## fluorinated monoclinic HfO2(-111), with 18.3 F per nm², C atom (bonded to 3 H and C) of intact adsorbed AlMe2(OiPr), coverage 0.76 per nm²
HSE06 ΔSCF on r2SCAN+rVV10 geometries results
remark: its lab check passed, but had no case like this; the surface is metastable, as it has a lower form; a bond of the surface opens
core-level C 1s binding energy (from the vacuum level of the adsorbate-free surface, calibrated to one measured line): 292.00 eV